DFT results

Within r²SCAN with semicore states, an O atom (bonded to 2 In and 1 Ga at 1.85 to 2.15 Å) (the lower in coupling of 2 such) in amorphous indium gallium oxide with an atomic In:Ga ratio of 2:1 (no defects, quench #2) (remark: such values missed their lab check; a learned potential made the glass) is found to have a nuclear quadrupole coupling constant C_Q of ¹⁷O of 4.35 MHz.

Within LAK on r²SCAN geometries, an O atom (bonded to 3 Ga at 1.83 to 1.95 Å) (the lower in coupling of 2 such) in amorphous Ga2O3 (defect-free, quenched sample 1) (remark: such values missed their lab check; a learned potential made the glass) is found to have a nuclear quadrupole coupling constant C_Q of ¹⁷O of -4.47 MHz.

Within r²SCAN with semicore states, an O atom (bonded to 3 In and 1 Ga at 2.07 to 2.20 Å) in amorphous In-Ga-Zn oxide (In:Ga:Zn = 4:1:1) (defect-free, quenched sample 2) (remark: such values missed their lab check; a learned potential made the glass) is found to have a nuclear quadrupole coupling constant C_Q of ¹⁷O of 2.13 MHz.

An O atom (of a hydroxyl; neighbours Zn at 2.02 Å (which has 4 O), Zn at 2.16 Å (5 O), In at 2.31 Å (3 O); H at 0.966 Å; 0.97 Å from the defect) at interstitial H (charge -1; as a hydroxyl; nearest metals Zn at 2.6 Å, Zn at 2.6 Å, In at 2.7 Å, Ga at 2.8 Å and Ga at 3.1 Å) in InGaZnO4 (amorphous, low density, 4.75 g/cm³) was studied in HSE06 on r²SCAN geometries (remark: such values missed their lab check; a learned potential made the glass; metals trap two of the electrons, and in HSE06 such forms are almost never as stable as charge +1), where its nuclear quadrupole coupling constant C_Q of ¹⁷O equals -6.64 MHz and its EFG asymmetry parameter η equals 0.71.

An O atom (bonded to 2 In and 1 Zn; to 2 In, 1 Ga and 1 Zn without the defect; 2.85 Å from the defect) at an O vacancy (charge +2; the missing O was bonded to 4 In; nearest metals In at 2.1 Å, In at 2.5 Å, In at 2.6 Å, In at 2.7 Å and Zn at 3.6 Å) in a-In–Ga–Zn–O with cation ratio In:Ga:Zn = 2:1:1 was studied in r²SCAN (remark: such values missed their lab check; a learned potential made the glass), where its nuclear quadrupole coupling constant C_Q of ¹⁷O equals 3.15 MHz and its EFG asymmetry parameter η equals 0.25.

Within r²SCAN, an O atom (bonded to 1 In and 2 Ga; 3.96 Å from the defect) at interstitial H (charge -1; as H on metal; nearest metals In at 1.9 Å, In at 1.9 Å, Ga at 2.7 Å, Ga at 2.8 Å and Ga at 3.3 Å) in amorphous indium gallium oxide with an atomic In:Ga ratio of 1:2 (remark: such values missed their lab check; a learned potential made the glass; usually not the lowest form at this charge) is found to have a nuclear quadrupole coupling constant C_Q of ¹⁷O of 5.00 MHz and an EFG asymmetry parameter η of 0.78.

Within HSE06 on r²SCAN geometries, an O atom (bonded to 1 In, 1 Ga and 1 Zn; 3.17 Å from the defect) at an O vacancy holding two H (charge +2; as one H on metal and a hydroxyl; the missing O was bonded to 3 In and 1 Zn; nearest metals In at 2.0 Å, Zn at 2.1 Å, In at 2.3 Å, In at 2.7 Å and Ga at 3.1 Å) in a-In–Ga–Zn–O with cation ratio In:Ga:Zn = 4:2:3 (remark: such values missed their lab check; a learned potential made the glass) is found to have a nuclear quadrupole coupling constant C_Q of ¹⁷O of 5.25 MHz.

Within LAK on r²SCAN geometries, an O atom (bonded to 3 In at 2.03 to 2.13 Å) in a-In–Ga–Zn–O with cation ratio In:Ga:Zn = 1:1:2 (no defects, quench #1) (remark: such values missed their lab check; a learned potential made the glass) is found to have a nuclear quadrupole coupling constant C_Q of ¹⁷O of 5.35 MHz.

An O atom (bonded to 4 In; 2.68 Å from the defect) at an O vacancy holding one H (charge +1; as H on metal; the missing O was bonded to 1 In and 3 Zn; nearest metals Zn at 2.0 Å, Zn at 2.1 Å, Zn at 2.4 Å, In at 2.5 Å and In at 3.0 Å) in a-In–Ga–Zn–O with cation ratio In:Ga:Zn = 3:1:1 was studied in LAK on r²SCAN geometries (remark: such values missed their lab check; a learned potential made the glass), where its nuclear quadrupole coupling constant C_Q of ¹⁷O equals -2.27 MHz.

Within r²SCAN, an O atom (bonded to 2 In and 2 Zn; to 1 In and 2 Zn without the defect; 3.14 Å from the defect) at an O vacancy (charge +2; the missing O was bonded to 2 In and 1 Ga; nearest metals In at 2.2 Å, Ga at 2.5 Å, Zn at 3.2 Å, Zn at 3.3 Å and In at 3.3 Å) in a-In–Ga–Zn–O with cation ratio In:Ga:Zn = 5:1:6 (remark: such values missed their lab check; a learned potential made the glass; includes a lasting rearrangement of the glass; the sign means little, as η is near 1) is found to have a nuclear quadrupole coupling constant C_Q of ¹⁷O of -2.83 MHz and an EFG asymmetry parameter η of 0.95.